r2SCAN+rVV10 gives the band of the Si-H stretch of SiH bonded to three Si (one mode per cell) at the reacting site before the step N-H* + SiMe3(NMe2) → N-SiMe3* + HNMe2 on Si(100)-2×1 saturated with one NH2 and one H per dimer (NH2 groups aligned on one side of the row) (computational cell 1.2 nm² in area) (remark: not checked against measurements; this method's intensities are noisy on Si and Ge, and weak ones by twofold or more) an infrared intensity (per cell, field normal to the surface) of 23 km/mol.
PBEsol predicts that the band of the N-H stretch of NH2 bonded to Hf and Si (the lower in wavenumber of 2 such; one mode per cell) at the reacting site after the step N-H* + HfCl4 → N-HfCl3* + HCl on (101) surface of α-cristobalite SiO2 with 4.9 NH2 groups per nm² (computational cell 1.6 nm² in area) (remark: not checked against measurements; one of several forms of this termination; the product may have lower forms) has an infrared intensity (per cell, field normal to the surface) of 0.2 km/mol.